{"formula": "rhombohedral Fe3Co2Ir3(10-10) slab", "sg": "R-3m, no. 166", "xc": "r2SCAN", "surface formation energy [J/m^2]": 2.6}
{"formula": "orthorhombic TlTaSe3", "sg": "Pnma, no. 62", "xc": "r2SCAN+rVV10", "atomic volume [A^3/atom]": 26}
{"formula": "Zn2AuInTe4", "sg": "Pmn21", "xc": "r2SCAN", "volumetric mass density [g/cc]": 6.41, "energy above the convex hull of competing phases [meV per atom]": 35, "atomization energy per atom [eV per atom]": 2.65}
{"formula": "Nb2BeSi3", "sg": "Amm2", "xc": "r2SCAN", "volumetric mass density [g/cc]": 5.44, "atomization energy per atom [eV per atom]": 5.53, "D(EF) [per eV per atom]": 0.21}
{"formula": "monoclinic Y2SbO4(AsO4)", "sg": "P2/c, no. 13", "case": "wavelength: 193, thickness: 1000, diameter: 30, bias: 2, gap: HSE06, bands: semilocal", "xc": "HSE06, with r2SCAN's spin-orbit correction", "calculated bandgap of the photodiode absorber [eV]": 4.92}
{"formula": "OsSi2", "sg": "Cmce", "case": "temperature: 300", "xc": "r2SCAN", "lattice thermal conductivity along the most conductive direction at 300 K (BTE, r2SCAN) [W/m·K]": 21.33, "average LTC at 300 K excluding isotope scattering, from r2SCAN Boltzmann transport calculations [W/m·K]": 20.87, "relative weight of four-phonon processes in the scattering of heat-conducting phonons at 300 K (r2SCAN Boltzmann transport) [%]": 1.0, "Λ at κ_cum/κL = 0.5 (r2SCAN phonon BTE, 300 K) [nm]": 108.0, "lattice thermal conductivity κa at 300 K from r2SCAN BTE calculations [W/m·K]": 21.33, "κph(300 K) parallel to b from the Peierls–Boltzmann equation at the r²SCAN level [W/m·K]": 20.91}
{"formula": "2H-WS2", "sg": "P63/mmc, no. 194", "xc": "HSE06", "calculated smallest valence-to-conduction band separation at the same k-point [eV]": 2.24, "experimental value": "smallest direct gap 2.0 eV (300 K, A exciton transition energy, exciton binding not added)"}
{"formula": "orthorhombic Ca8MgNiPtCd", "sg": "Imm2, no. 44", "xc": "r2SCAN", "B0 [GPa]": 31}
{"formula": "B20 CoSi", "sg": "P213", "case": "(201) surface, no spin", "xc": "r2SCAN", "E_vac − EF [eV]": 4.9, "experimental value": "CoSi (P213): work function 4.87 eV (polycrystal)"}
{"formula": "tetragonal MgHg2", "sg": "P4/nmm, no. 129", "xc": "r2SCAN", "magnetic moment per atom [Bohr magnetons per atom]": 0.0}
{"formula": "rhombohedral KYO2", "sg": "R-3m, no. 166", "xc": "PBEsol", "atomic volume [A^3/atom]": 16}
{"formula": "monoclinic RbYHf2O6", "sg": "P2/m, no. 10", "xc": "r2SCAN0", "calculated VBM–CBM gap [eV]": 6.1}
{"formula": "orthorhombic Be2AlAsSe2", "sg": "Cmc21, no. 36", "xc": "HSE06", "atomic volume [A^3/atom]": 19}
{"formula": "hexagonal MoO3", "sg": "P63, no. 173", "xc": "r2SCAN+U", "volumetric mass density [g/cc]": 4.90, "energy above the convex hull of competing phases [meV per atom]": 52, "experimental value": "MoO3 (orthorhombic, Pnma): density 4.69 g/cm³"}
{"formula": "monoclinic PtHfO4", "sg": "P2/c, no. 13", "xc": "HSE06", "calculated VBM–CBM gap [eV]": 2.7}
{"formula": "trigonal BaGeTeO6(2-1-12) slab", "sg": "P312, no. 149", "xc": "r2SCAN", "VBM depth below vacuum [eV]": 6.6}
{"formula": "half-Heusler ZrIrSb", "xc": "r2SCAN+rVV10", "atomic volume [A^3/atom]": 21}
{"formula": "tetragonal Be2Si8C9", "sg": "P-4m2, no. 115", "xc": "r2SCAN", "B0 [GPa]": 224}
{"formula": "tetragonal InBi", "sg": "I41md, no. 109", "xc": "r2SCAN", "formation energy [eV per atom]": 0.1}
{"formula": "Lu3Sc4MgIr8", "sg": "Pm-3m", "xc": "r2SCAN", "B0 [GPa]": 169}
{"formula": "monoclinic Au2SiTe3(111) slab", "sg": "Cc, no. 9", "xc": "r2SCAN+rVV10", "remark": "may be polar", "surface formation energy [J/m^2]": 0.4}
{"formula": "tetragonal Ba2ZnN2", "sg": "I4/mmm, no. 139", "xc": "r2SCAN", "lattice thermal conductivity along the most conductive direction at 300 K (BTE, r2SCAN) [W/m·K]": 3.27}
{"formula": "Ti2SnC MAX phase(10-12) slab", "xc": "PBEsol", "surface formation energy [J/m^2]": 2.0}
{"formula": "NaAsP2O7", "sg": "P1", "xc": "r2SCAN", "calculated VBM–CBM gap [eV]": 4.9}